We ran r²SCAN+rVV10 on the reaction O-Zr(NEtMe)3* + H2O → O-Zr(NEtMe)2(OH)* + HNEtMe (co-reactant's ligand exchange; following O-H* + Zr(NEtMe)4 → O-Zr(NEtMe)3* + HNEtMe; the grafted Zr is bonded to one O and two OH of the surface) on hydroxylated α-Al2O3(0001), with 15.3 bridging OH per nm² (1.37 nm² cell) and found that its equilibrium length of the product's newly created Zr-O bond is 2.01 angstrom.
We ran PBEsol on HSE06 geometries on Y_Hf-N_O in baddeleyite-type hafnium oxide (charge -1, spin 1/2, on the O site with 4 Hf at a mean 2.20 Å, about C1 symmetry, nucleus: O with 2 Hf at 2.00 to 2.08 Å and 1 Y at 2.16 Å, 2.67 Å from the atom with the most spin) (remark: this charge is never the stable one) and found that its a_iso(¹⁷O) is -5.92 MHz, its A_dip(¹⁷O) (A∥ = A_iso + 2A_dip) is -5.79 MHz, its e²qQ/h for ¹⁷O is -1.06 MHz and its spin density integrated over the atom's Voronoi cell is 0.035 electrons.
We ran HSE06 ΔSCF on r²SCAN+rVV10 geometries on a surface O atom (bonded to H and Si, and to V of the adsorbate; level with the adsorbate-free surface's top heavy atom) beside the adsorbed product of the step O-VO(OiPr)2* + H → O-VO(OiPr)* + iPrOH (earlier: VO(OiPr)3 binds at O-H and loses OiPr as iPrOH) on α-cristobalite SiO2(101) with 4.9 single silanols per nm² (coverage 0.61 per nm²) (remark: its lab check passed, but had no case like this; the product may have lower forms) and found that its BE(O 1s) relative to E_vac of the surface prior to adsorption (single-line experimental calibration) is 539.79 eV and its O 1s binding energy shift relative to the substrate peak is 1.83 eV.
We ran harmonic transition-state theory on rev-vdW-DF2 on the reaction Rh(acac)(cod)* → Rh(cyclo[CH2CH2CHCHCH2CHCHCH])(acac)* + H* on Rh(211) precovered with 5.6 Al per nm² (1.78 nm² cell, acac: acetylacetonate, cod: 1,5-cyclooctadiene) (remark: this method missed its lab check on clean surfaces' barriers; may be too fast, as any rise to the separated fragments isn't counted) and found that its log10 γ at 300 °C, γ = reaction probability per gas-surface collision is 0.0.
We ran r²SCAN on HSE06 geometries on Hf_Si-C_Si in beta-silicon nitride [P63/m, No. 176] (charge +1, spin 1/2, about C1 symmetry, nucleus: N with 2 Si at 1.70 to 1.71 Å and 1 Hf at 1.99 Å, 2.67 Å from the atom with the most spin) and found that its spin density integrated over the atom's Voronoi cell is 0.126 electrons.
We ran DD-RSH-CAM on a Ru_i center in zinc-blende cadmium telluride [F-43m, No. 216] (remark: a lower state may be missing; this method missed its lab check) and found that its highest stable defect charge state is 2 e and its lowest stable charge state q is 0.00 e.
We ran r2SCAN meta-GGA on an O atom (bonded to 3 In and 1 Zn; 3.01 Å from the defect) at an O vacancy holding one H (charge +1; as H on metal; the missing O was bonded to 3 In and 1 Zn; nearest metals In at 2.1 Å, In at 2.2 Å, Zn at 2.6 Å, In at 2.7 Å and Zn at 2.9 Å) in amorphous In-Ga-Zn oxide (In:Ga:Zn = 3:1:1) (remark: not checked against measurements; a learned potential made the glass; without the cell's charged background, about 0.2 eV higher per unit of positive charge; with the core hole its sign may differ) and found that its initial-state O 1s core-level binding energy shift relative to the O average in the defect-free film is -0.07 eV and its initial-state O 1s core-level binding energy shift relative to the same atom in the defect-free structure is 0.07 eV.
We ran PBE0-D3(BJ)/SMD//B3LYP-D4 on the conversion of NH2OH and SiF(OH)2(CH2SiH3) to SiH3(CH3) and SiF(OH)2(ONH2) in an aqueous medium (undissociated molecules at 1 mol/L in pure water, no explicit solvent) (remark: checked against only a few measurements) and found that its Gibbs free energy of reaction at 25 °C is -68.3 kJ mol⁻¹.
We ran r2SCAN meta-GGA on diffusion of the pair of substitutional Al and a vacancy on Ti sites along the (011) twin boundary in C54 TiSi2 (with a the shortest axis and c the longest) (remark: not checked against measurements) and found that its defect segregation energy, E_seg, from the TiSi2 bulk to the boundary (negative for attraction) is -1.01 eV.
When an O_i center in orthorhombic zirconium disilicide [Cmcm, No. 63] (under 1 bar each of H2O and H2, if no compound forms) is calculated with r²SCAN+rVV10 on rescaled r²SCAN geometries (remark: not checked against measurements), the common logarithm of the equilibrium O-to-host atom ratio in solid solution at 100 °C is -12.9, the common logarithm of the equilibrium O-to-host atom ratio in solid solution at 400 °C is -8.1 and the common logarithm of the equilibrium O-to-host atom ratio in solid solution at 800 °C is -5.8.
When an S atom (in ClOS; bonded to O and Cl, and to O of the surface) of reacted SOCl2 (split into ClOS (on O and Zr) and Cl (on Zr)) on clean m-ZrO2(-111) (coverage 0.75 per nm²) is calculated with PBEsol ΔSCF on r²SCAN+rVV10 geometries (remark: its lab check passed, but had no case like this; other products may be lower; less sure, as electrons probably drifted into a level that the hole pulls down), the BE(S 2p3/2) relative to E_vac of the surface prior to adsorption (single-line experimental calibration) is 172.15 eV.
We ran harmonic transition-state theory on optB88-vdW//rev-vdW-DF2 on the elementary step CH2NCH2* + * → CH2NCH* + H* on Pt(111) (remark: the same calculation in rev-vdW-DF2 missed its lab check on barriers) and found that its log₁₀ of the forward rate constant kf (s⁻¹) at 200 °C is 5.3, its log₁₀ of the forward rate constant kf (s⁻¹) at 300 °C is 6.8, its log₁₀ of the forward rate constant kf (s⁻¹) at 400 °C is 7.8 and its log₁₀(k_−1/s⁻¹), reverse step, per site with θ = 1 for each reacting adsorbate, T = 300 °C is 5.4.
We ran r²SCAN with semicore states on an O atom (bonded to 3 In and 1 Ga at 2.03 to 2.40 Å) in amorphous In-Ga oxide (In:Ga = 3:1) (defect-free, quenched sample 5) (remark: such values missed their lab check; a learned potential made the glass) and found that its ¹⁷O C_Q is -2.93 MHz.
We ran r2SCAN meta-GGA on an O atom (bonded to 3 In and 1 Zn; to 2 In and 2 Zn without the defect; 2.54 Å from the defect) at an O vacancy with one H 4.2 Å away (charge -1; as H on metal; the missing O was bonded to 2 In and 1 Zn; the metals nearest to the vacant site are In at 1.6 Å, In at 1.8 Å, Zn at 2.2 Å, Zn at 2.6 Å and In at 3.4 Å) in amorphous InGaZnO4 of low density (5.24 g/cm³) (remark: such values missed their lab check; a learned potential made the glass; metals trap two of the electrons, and in HSE06 such forms are almost never as stable as charge +1) and found that its ¹⁷O C_Q is 1.87 MHz and its electric field gradient asymmetry parameter is 0.58.
When Ni_i-As_Si in diamond cubic silicon (net spin 0 μB at charge +1 and 1 μB at charge 0) is calculated with HSE06 hybrid DFT (remark: the pair isn't bound at some charges; depends on the cell's size; such energies were too low in their lab check), the vertical PL energy, valence band hole captured by the defect at q = 0 is 1.10 eV and the vertical photoionisation energy for hole release from charge state +1 is 1.12 eV.
We ran r²SCAN+rVV10 on Pt(MeCp)Me3 adsorbed on 4H-SiC(0001), with one H on each top Si atom (coverage 1.02 per nm², intact) and found that its deformation energy of the surface is 0.00 eV, its adsorbate deformation energy is 0.01 eV, its interaction energy between the distorted adsorbate and distorted surface is -0.43 eV and its nonlocal correlation contribution to the adsorption energy (dispersion) is -0.39 eV.
When the clean In0.5Ga0.5As(110) surface after uptake of 4.1 Cl atoms/nm² (1.46 nm² cell) is calculated with r²SCAN+rVV10 (remark: a rebuilt layer, which a real surface needn't reach; the alloy is an ordered stand-in), the avg. Bader partial charge prior to modification, surface As binding 1 added Cl is -0.65 e, the mean Bader charge of surface As bonded to 1 added Cl, after modification is 0.09 e, the mean d(As–Ga) of intact back bonds, pre-modification, surface As receiving 1 added Cl is 2.452 angstrom and the average length of the unbroken As–Ga back bonds after surface modification, for surface As atoms with 1 added Cl attached is 2.515 angstrom.
When an O atom (bonded to 1 Ga and 3 Zn; 3.15 Å from the defect) at interstitial H (charge -1; as H on metal; nearest metals Zn at 1.8 Å, Zn at 1.8 Å, Zn at 2.6 Å, Zn at 2.8 Å and Zn at 2.8 Å) in amorphous Ga-Zn-O with Ga:Zn = 1:5 is calculated with r2SCAN meta-GGA (remark: not checked against measurements; a learned potential made the glass; usually not the lowest form at this charge; without the cell's charged background, about 0.2 eV higher per unit of positive charge; with the core hole its sign may differ), the initial-state O 1s core-level binding energy shift relative to the O average in the defect-free film is 0.14 eV and the initial-state O 1s core-level binding energy shift relative to the same atom in the defect-free structure is -0.12 eV.
When a C atom (bonded to 4 C; one of 2 alike) of intact adsorbed 2,2,6,6-tetramethyl-3,5-heptanedione (enol) on Ru(0001), with a quarter layer of O in hcp hollows (2×2) (coverage 0.57 per nm²) is calculated with RPBE ΔSCF on r²SCAN+rVV10 geometries (remark: not checked against measurements), the core-level C 1s binding-energy shift (relative to C bonded to 4 C in gaseous Hthd, a mean over 2 such atoms, after adding the adsorbate-free surface's work function) is -0.21 eV.
We ran transition-state theory on r²SCAN+rVV10 on the reaction Si-O + H2S → Si-SH + H-O of one molecule with one Si-O bond in amorphous SiOCN with 11% H (modelled as Si40O40N18C10H14) (at one 1.68 Å bond picked for a low product, with the attacked Si bonded to 2 O, 1 N and 1 C, and the leaving O to 2 Si at an angle of 153° to the bond) (remark: not checked against measurements; the glass is a bond-switching model; no tunnelling or back reaction) and found that its log10 of the attempt frequency in s⁻¹ at 25 °C, including the zero-point energy factor is 11.8, its log₁₀ k (k in s⁻¹, from the reactant complex, 400 °C) is -4.1, its base-10 logarithm of the per-bond reaction rate in s⁻¹ under equilibrium with the gas phase (p = 1 bar, T = 400 °C) is -6.3, its log10 of the attempt frequency in s⁻¹ at 400 °C, including the zero-point energy factor is 11.5, its log₁₀ k (k in s⁻¹, from the reactant complex, 900 °C) is 2.5 and its base-10 logarithm of the per-bond reaction rate in s⁻¹ under equilibrium with the gas phase (p = 1 bar, T = 900 °C) is -1.3.
We ran r²SCAN+rVV10//rev-vdW-DF2 on the reaction 3 Mo(C6H6)2(g) + SiHCl3(g) + H2(g) → Mo3Si(s) + 6 C6H6(g) + 3 HCl(g) (remark: this method missed its lab check, putting depositions too far uphill) and found that its ΔE_rxn (electronic) is -3.38 eV, its thermodynamic driving force as ΔG of reaction at 200 °C, each gas at 1 bar is -6.33 eV, its thermodynamic driving force as ΔG of reaction at 300 °C, each gas at 1 bar is -6.94 eV and its thermodynamic driving force as ΔG of reaction at 400 °C, each gas at 1 bar is -7.55 eV.
We ran r²SCAN+rVV10 on the short-circuited Mo(110)/Pca2_1-Hf0.5Zr0.5O2(001)/Mo(110) heterostructure (8 cation planes thick, ordered alloy, bcc Mo strained to fit the film, abrupt single-domain model, polarization counted from cubic fluorite, with Sc in place of all the outermost cations and 1/2 O removed for each outermost cation at its top interface, polarized away from the top interface) (remark: the same calculation in HSE06 missed its lab check) and found that its n-type SBH (polarization away from the interface) is 2.54 eV, its n-type Schottky barrier with polarisation pointing towards the interface is 1.50 eV, its hole injection barrier at the electrode from which the polarization points away is 2.04 eV and its Φp (P pointing toward the interface) is 3.08 eV.
When an O atom (bonded to 1 In and 2 Ga; 2.83 Å from the defect) at interstitial H (charge -1; as H on metal; nearest metals Ga at 1.7 Å, In at 2.1 Å, Ga at 2.5 Å, Ga at 3.1 Å and Ga at 3.4 Å) in amorphous In-Ga-O with In:Ga = 1:2 is calculated with r2SCAN meta-GGA (remark: such values missed their lab check; a learned potential made the glass; usually not the lowest form at this charge), the ¹⁷O C_Q is 4.04 MHz and the electric field gradient asymmetry parameter is 0.48.
When the first transition state (TS1) for HF2⁻ attack on Si(OSiH3)F2-OSiH3 (a cluster representing SiO2) leading to Si–O bond rupture in water (4 further explicit waters, etchant at 1 mol/L, associative path; at this point: Si-F forms) is calculated with B3LYP-D4/C-PCM, the d(Si–O) for the bond to the leaving group is 1.609 angstrom, the abs(ν_imag) is 148 1/cm, the Si-F distance (forming bond) is 2.340 angstrom and the angle of the bond being formed to the leaving-group bond is 82 deg.
When a P atom (bonded to 3 H, and to Zn of the surface) of intact adsorbed PH3 on hydroxylated w-ZnO(0001) with a bridging OH coverage of 5.6 nm⁻² (coverage 0.92 per nm²) is calculated with r²SCAN+rVV10 (remark: the slab has an unscreened polarization field; a bond of the surface opens), the shortest P–H bond is 1.41 angstrom, the maximum P–H bond length is 1.43 angstrom, the d(P–Zn_surf) is 2.44 angstrom and the height z (z = 0 at the top heavy atom of the adsorbate-free surface) is 1.1 angstrom.
We ran HSE06 hybrid DFT on La_Mo in free-standing monolayer 2H-MoSe2 (remark: a lower bound, as the guest's own compounds aren't counted; not checked against measurements) and found that its formation energy when neutral (Mo-rich, with La from double-hcp La) is 1.55 eV and its formation energy when neutral (Se-rich, with La from double-hcp La) is -0.76 eV.
When the dissociation of adsorbed HCHO into adsorbed CH2 and O on CH2CHCH2-precovered Ir(111) (2.9 CH2CHCH2 per nm²) (1.03 nm² cell) is calculated with harmonic transition-state theory on r²SCAN+rVV10//rev-vdW-DF2 (remark: the same calculation in rev-vdW-DF2 missed its lab check on clean surfaces' barriers; any barrier to entering the layer is left out), the log10 of the reactive sticking probability at 300 °C, assuming no blocking by the layer is -2.5.
When Sn(NMe2)4 adsorbed on bare GaN(10-10) (coverage 1.01 per nm², intact) is calculated with HSE06-D3//r²SCAN+rVV10 (remark: not checked against measurements), the E_ads (negative for stable adsorption) is -4.90 eV.
We ran r²SCAN on HSE06 geometries on a Sr_Al center in wurtzite aluminum nitride [P63mc, No. 186] (charge +2, spin 3/2, about Cs symmetry, nucleus: N with 4 Al at 1.85 to 1.91 Å, 2.78 Å from the atom with the most spin, mean of 2 alike) (remark: the ground state is unsure) and found that its spin density integrated over the atom's Voronoi cell is 0.066 electrons.
When InAlP2 (P-4m2) with Be on 3.12% of the Al sites (3.4×10²⁰ cm⁻³) (ordered alloy, periodic array of neutral dopants, at the undoped r2SCAN lattice, no spin-orbit coupling) is calculated with TASK on r²SCAN geometries (remark: not checked against measurements), the rms hole–defect scattering matrix element of the dopant multiplied by supercell volume Ω, for q = 0.48 Å⁻¹ at 0.17 eV from the valence band maximum is 110 eV Å³.